Simulation summary

PBE run on rhombohedral ordered CoGe0.25Si0.75 (No. 146), at p = 4.5 GPa finished: volumetric change = -2.087 %
r²SCAN run on SiTe2 (P-3m1), on the lattice of VTe2 finished: electronic DOS g(EF) = 0.389 states/eV per atom, mean carrier speed at the Fermi energy = 7.472 10⁵ m/s
WC run on trigonal ordered Ga0.75Al0.25N (No. 156), (10-10) biaxial strain, ε = +1% (remark: doubtful: it includes the strain energy of another functional's geometry) finished: E_strain = -3.855 meV atom⁻¹
mBJ run on rhombohedral TiSi4C5 (No. 160), (0001) biaxial strain, ε = +1% finished: electron effective mass = 0.79 m_0
WC run on tetragonal NaAu2N (No. 123), in the AgAu2N lattice finished: computed band gap = 0.0 eV
MACE-MPA-0+D3(BJ) (machine-learned potential) run on LaLuAl2O6 (R32), +2% uniaxial strain along [0001] finished: cell volume per atom = 11 A^3/atom
PBE+D3(BJ) run on trigonal ordered TiSSe0.5Te0.5 (No. 156) finished: theoretical density = 4.811 g/cm³, ⟨dNN⟩ = 2.486 angstrom, a-axis length = 3.468 angstrom, c = 12.14 angstrom, average of the 6 shortest interatomic distances from the Ti site = 2.534 angstrom
PBE run on orthorhombic HfSn2SiO8 (No. 47), (001) biaxial strain, ε = -2% finished: electron effective mass = 0.31 m_0